Calculated properties

A neutral Sc-site vacancy (VSc) (site 2 of 2) in InN<sub>5</sub>Sc<sub>4</sub> (space group C2/m) (30-atom cell, from the pure elements) was studied in MACE-MPA-0 (machine-learned potential), where its energy of formation equals 7.22 eV.

Within r²SCAN, a neutral native C interstitial (C<sub>i</sub>) in CNNb<sub>2</sub> (space group Pmmn) (32-atom cell, from the pure elements) (remark: doubtful: it includes the strain energy of another functional's geometry) is found to have an energy of formation of 4.78 eV.

Within GGA-PBEsol, the (100) facet of gamma-NOTa (6.2 Å film) is found to have an average nearest-neighbour interatomic distance of 1.954 Å, a distance between the top and bottom atomic planes of the slab of 4.475 Å and a smallest interatomic separation of 1.892 Å.

Rb2KCrF6 (space group Fm-3m) was studied in PW91, where its magnetic moment equals 0.30 μB/atom.

An ultrathin sheet of PbFCl-type calcium hydride bromide (3 layers) was studied in LDA, where its calculated minimum direct band gap equals 3.758 eV.

The (010) facet of HfSi<sub>2</sub>Zr (space group Pmc2<sub>1</sub>) (15.7 Å film) was studied in r²SCAN, where its density of states within about 0.2 eV of the Fermi energy equals 0.526 states/eV per atom.

A (100) film of TiNbO4 (about 10 Å thick ({110} on the underlying tetragonal axes)) was studied in GGA-PBE, where its work function Φ equals 4.73 eV.

A neutral native Al interstitial (Al<sub>i</sub>) in Al<sub>5</sub>GaN<sub>6</sub> (space group Cm) (36-atom cell) was studied in HSE06@PBE, where its calculated largest gap near E<sub>F</sub> equals 1.476 eV, its calculated electronic gap between occupied and empty levels equals 1.134 eV, its total magnetization of the cell equals 1 μB and its largest local spin magnetic moment μ<sub>spin</sub> equals 0.116 μB.